Relaxed structures from a DFT study of these cases:
- Co (P63/mmc)
- pseudomorphic Co on bare cubic TaN(100)

They can include metastable forms and reference structures, such as a clean host or a free molecule. Learned potentials proposed many of the starting structures, and made any amorphous part.

Whole layers (CoN3Ta3, net moment 1.2 μB), relaxed in r2SCAN+rVV10 with the first 2 atoms held:
7
Lattice="3.1022 0 0 0 3.1022 0 0 0 26.5" pbc="T T F"
Ta 0 0 2
N 1.551 1.551 2
Ta 1.921 1.921 4.114
N 0.385 0.385 4.406
N 1.929 1.929 6.291
Ta 0.366 0.366 6.729
Co 1.924 1.924 8.291

Whole layers (CoN3Ta3, net moment 1.2 μB), relaxed in r2SCAN+rVV10 with the first 2 atoms held:
7
Lattice="3.1022 0 0 0 3.1022 0 0 0 26.5" pbc="T T F"
Ta 0 0 2
N 1.551 1.551 2
Ta 1.183 1.921 4.114
N 2.719 0.385 4.406
N 1.176 1.929 6.29
Ta 2.739 0.366 6.728
Co 1.182 1.924 8.29

Whole layers (CoN3Ta3, net moment 1.2 μB), relaxed in PBEsol with the first 2 atoms held:
7
Lattice="3.1022 0 0 0 3.1022 0 0 0 26.5" pbc="T T F"
Ta 0 0 2
N 1.551 1.551 2
Ta 1.548 1.548 4.113
N 3.099 3.099 4.263
N 1.547 1.547 6.267
Ta 3.098 3.098 6.635
Co 1.546 1.546 8.161

Whole layers (CoN3Ta3, net moment 1.1 μB), relaxed in rev-vdW-DF2 with the first 2 atoms held:
7
Lattice="3.1022 0 0 0 3.1022 0 0 0 26.5" pbc="T T F"
Ta 0 0 2
N 1.551 1.551 2
Ta 1.548 1.548 4.131
N 3.098 3.098 4.305
N 1.546 1.546 6.314
Ta 3.098 3.098 6.723
Co 1.546 1.546 8.262

Whole layers (CoN3Ta3, net moment 1 μB), relaxed in RPBE with the first 2 atoms held:
7
Lattice="3.1022 0 0 0 3.1022 0 0 0 26.5" pbc="T T F"
Ta 0 0 2
N 1.551 1.551 2
Ta 1.551 1.551 4.148
N 0 0 4.329
N 1.551 1.551 6.376
Ta 0 0 6.836
Co 1.551 1.551 8.4

Whole layers (CoN3Ta3, net moment 1.2 μB), relaxed in RPBE with the first 2 atoms held:
7
Lattice="3.1022 0 0 0 3.1022 0 0 0 26.5" pbc="T T F"
Ta 0 0 2
N 1.551 1.551 2
Ta 1.931 1.931 4.266
N 0.4 0.4 4.734
N 1.952 1.952 6.544
Ta 0.394 0.394 6.972
Co 1.948 1.948 8.565

Whole layers (Co2N3Ta3, net moment 3.4 μB), relaxed in PBEsol with the first 2 atoms held:
8
Lattice="3.1022 0 0 0 3.1022 0 0 0 26.5" pbc="T T F"
Ta 0 0 2
N 1.551 1.551 2
Ta 1.551 1.551 4.115
N 0 0 4.226
N 1.552 1.552 6.287
Ta 0.001 0.001 6.629
Co 1.552 1.552 8.268
Co 0.001 0.001 9.154

Whole layers (Co2N3Ta3, net moment 3.4 μB), relaxed in rev-vdW-DF2 with the first 2 atoms held:
8
Lattice="3.1022 0 0 0 3.1022 0 0 0 26.5" pbc="T T F"
Ta 0 0 2
N 1.551 1.551 2
Ta 1.551 1.551 4.132
N 0 0 4.271
N 1.551 1.551 6.331
Ta 0 0 6.718
Co 1.551 1.551 8.367
Co 0 0 9.269

Whole layers (Co2N3Ta3, net moment 3.5 μB), relaxed in rev-vdW-DF2 with the first 2 atoms held:
8
Lattice="3.1022 0 0 0 3.1022 0 0 0 26.5" pbc="T T F"
Ta 0 0 2
N 1.551 1.551 2
Ta 1.94 1.94 4.215
N 0.399 0.399 4.693
N 1.936 1.936 6.525
Ta 0.377 0.377 6.866
Co 1.942 1.942 8.562
Co 0.392 0.392 9.52

Whole layers (Co2N3Ta3, net moment 3.6 μB), relaxed in RPBE with the first 2 atoms held:
8
Lattice="3.1022 0 0 0 3.1022 0 0 0 26.5" pbc="T T F"
Ta 0 0 2
N 1.551 1.551 2
Ta 1.551 1.551 4.15
N 0 0 4.318
N 1.551 1.551 6.396
Ta 0 0 6.834
Co 1.551 1.551 8.507
Co 0 0 9.446

Whole layers (Co2N3Ta3, net moment 3.6 μB), relaxed in RPBE with the first 2 atoms held:
8
Lattice="3.1022 0 0 0 3.1022 0 0 0 26.5" pbc="T T F"
Ta 0 0 2
N 1.551 1.551 2
Ta 1.9 1.9 4.277
N 0.349 0.349 4.844
N 1.895 1.895 6.679
Ta 0.34 0.34 7.018
Co 1.897 1.897 8.759
Co 0.347 0.347 9.767

Whole layers (Co3N3Ta3, net moment 4.4 μB), relaxed in PBEsol with the first 2 atoms held:
9
Lattice="3.1022 0 0 0 3.1022 0 0 0 26.5" pbc="T T F"
Ta 0 0 2
N 1.551 1.551 2
Ta 1.55 1.553 4.112
N 3.101 0.002 4.25
N 1.55 1.553 6.276
Ta 3.101 0.001 6.589
Co 1.55 1.555 8.169
Co 3.101 0.003 9.436
Co 1.55 1.554 10.417

Whole layers (Co3N3Ta3, net moment 4 μB), relaxed in PBEsol with the first 2 atoms held:
9
Lattice="3.1022 0 0 0 3.1022 0 0 0 26.5" pbc="T T F"
Ta 0 0 2
N 1.551 1.551 2
Ta 1.552 1.552 4.14
N 0.001 0.001 4.199
N 1.555 1.555 6.259
Ta 0.005 0.005 6.859
Co 1.557 0.006 8.966
Co 0.006 1.557 8.966
Co 1.558 1.558 10.721

Whole layers (Co3N3Ta3, net moment 4.1 μB), relaxed in rev-vdW-DF2 with the first 2 atoms held:
9
Lattice="3.1022 0 0 0 3.1022 0 0 0 26.5" pbc="T T F"
Ta 0 0 2
N 1.551 1.551 2
Ta 1.549 1.549 4.161
N 3.1 3.1 4.222
N 1.549 1.549 6.298
Ta 3.1 3.1 6.92
Co 3.099 1.548 9.046
Co 1.548 3.099 9.046
Co 1.548 1.548 10.844

Whole layers (Co3N3Ta3, net moment 4.4 μB), relaxed in RPBE with the first 2 atoms held:
9
Lattice="3.1022 0 0 0 3.1022 0 0 0 26.5" pbc="T T F"
Ta 0 0 2
N 1.551 1.551 2
N 0 0 4.234
Ta 1.551 1.551 4.181
N 1.551 1.551 6.353
Ta 3.102 3.102 7.014
Co 3.102 1.551 9.18
Co 1.551 3.102 9.18
Co 1.551 1.551 11.05
